ordered MoFeGe0.25Si0.75 (space group Pmn21, #31), (010) slab
functional: DFT (r2SCAN)
E_vac − EF: 4.43 eV

MnNi2Al3 (space group P-3m1, #164), (11-21) slab
functional: DFT (r2SCAN)
E_vac − EF: 4.08 eV